DFT results

## ordered NbPdSi0.75Ge0.25 [Pm]
PET-OMat-S (machine-learned potential) results
transverse speed of sound in a polycrystal: 3.043 km/s
elastic Debye temperature: 406.4 K

## ordered Bi2S0.5Te2Se0.5 [Cm]
PET-MAD-S 1.6+D3(BJ) (machine-learned potential) results
transverse speed of sound in a polycrystal: 1.491 km/s
elastic Debye temperature: 155.1 K